Simulation summary

Compound, Space group, System, Theory, Remark, Result, experimental value
Ge (germanium), "Ia-3, cubic", -, GFN1-xTB (tight binding), -, density of states within about 0.2 eV of the Fermi level 0.168 states/eV per atom; shear modulus (Hill average) 34.00 GPa; Young's modulus (Hill average) 86.46 GPa; energy relative to the diamond structure 135.9 meV/atom, "Ge (Fd-3m): shear modulus 54.5 GPa (isotropic aggregate from single-crystal elastic data), Young's modulus 132 GPa"
WTi3, P2/m, -, DFT (LDA), -, density of states within about 0.2 eV of the Fermi level 1.407 states/eV per atom; mean Fermi velocity 2.368 10⁵ m/s, -
ZrNi2, Fd-3m, -, DFT (r2SCAN), -, density of states within about 0.2 eV of the Fermi level 0.923 states/eV per atom, -
SnZrSe4, -, sheet, LDA (VWN), -, density of states within about 0.2 eV of the Fermi level 0.209 states/eV per atom, -
Mn-Cu-Ni compound Mn₂Cu₃Ni₃, "P-4m2, tetragonal", -, DFT (PBEsol), doubtful, density of states within about 0.2 eV of the Fermi level 0.283 states/eV per atom; spin polarisation near the Fermi level 50.88 %, -
bismuth titanium oxide (BiTiO₃), "Pm-3m, cubic", at p = 4 GPa, DFT (PBE), -, density of states within about 0.2 eV of the Fermi level 0.469 states/eV per atom, -
platinum nickel silicide (PtNi₃Si₄), "R3, rhombohedral", -, DFT (PBE), -, density of states within about 0.2 eV of the Fermi level 0.407 states/eV per atom, -
Pb₄Ge₅C, "R3m, rhombohedral", -, DFT (PBE), -, density of states within about 0.2 eV of the Fermi level 0.244 states/eV per atom, -